Crystal; Space group; System; Theory; Remark; Result
c-In2O3; -; nitrogen–aluminum complex (N_O–Al_In), charge 0, C1 symmetry, local vibrational mode: the 3rd highest of 3, in a phonon gap; PBEsol at r2SCAN's lattice; its lab check passed, but had no case like this; ν_harm 265 1/cm
P diffusion along the Σ11 [1-10] symmetric tilt boundary with a (113) boundary plane in fcc Ir; -; -; RPBE; the same calculation in r2SCAN missed its lab check; "sum of migration energy along [1-10] and any defect formation energy 2.13 eV; sum of migration energy along [33-2] and any defect formation energy 2.47 eV; change in diffusion activation energy from bulk to boundary (direction of lowest activation energy) 0.08 eV; activation energy in the easiest direction minus the bulk value, plus the segregation energy -0.81 eV"
oxygen vacancy near the HfO2/GaN(0001) interface; -; 2.1 Å into the amorphous HfO2 from interface 2, the N face, (000-1), of GaN against HfO2, at a site bonded to 3 Hf; r2SCAN; "one site in one model; a lower structure may be missing; the same calculation in HSE06 missed its lab check"; (+2/+1) charge transition level above the VBM of GaN 1.91 eV
bare (001) surface of C54-TiSi2; -; C atom (bonded to O and S, and to Si and Ti of the surface) of intact adsorbed COS, coverage 0.64 per nm²; r2SCAN+rVV10; "the thin slab distorts; the surface is metastable, as it has a lower form; partly dissociated, with a bond stretched by over 18%"; "d(C–O) 1.31 Å; d(C–S) 1.88 Å; r(C_ads–Si_surf) 1.87 Å; r(C_ads–Ti_surf) 2.20 Å; z coordinate relative to the highest non-hydrogen atom of the slab without adsorbate 1.2 Å"
reaction N2O* → N2* + O* on Ru(0001) precovered with 1.3 DMBD per nm²; -; 1.59 nm² cell, dmbd: 2,3-dimethylbutadiene; rev-vdW-DF2; this method missed its lab check on clean surfaces' barriers; "E_TS − E_IS, with the adsorbed reactant as initial state 0.16 eV; E_a,rev (from separately adsorbed products) 3.01 eV; apparent activation energy relative to the gas-phase reactant -1.21 eV"
silanol-terminated SiO2(101) in the α-cristobalite structure, α_OH = 4.9 OH/nm² (single silanols only); -; "reaction O-ZnMe* + O3 → O-Zn(OOOMe)* (oxidant's insertion; following O-H* + ZnMe2 → O-ZnMe* + CH4; the grafted Zn is bonded to one O of the surface), 1.63 nm² cell"; HSE06-D3(BJ)//r2SCAN+rVV10; "not checked against measurements; its electronic state is in doubt; the surface has already gained unpaired spins"; E_ads of the unreacted molecule (negative = bound) -0.63 eV
monoclinic As2Se3; P21/c; interstitial Ni; r2SCAN+rVV10 with HSE06 band edges; "a lower state may be missing; a charge may not be stable; a further charge may be stable"; lowest thermodynamically stable charge state -2 e
Au; Fm-3m; Os on Au's site; optB86b-vdW on r2SCAN geometries; -; Os site moment, m(Os) 0 μB